LAK on r2SCAN geometries run on glassy InGaZnO₄, O atom (bonded to 1 In, 1 Ga and 2 Zn; 3.08 Å from the defect) at interstitial H (charge +1; as a hydroxyl; nearest metals Zn at 2.3 Å, Ga at 2.5 Å, Zn at 2.6 Å, Ga at 2.7 Å and Zn at 3.4 Å) (remark: such values missed their lab check; a learned potential made the glass) finished: NQCC C_Q for ¹⁷O = -2.72 MHz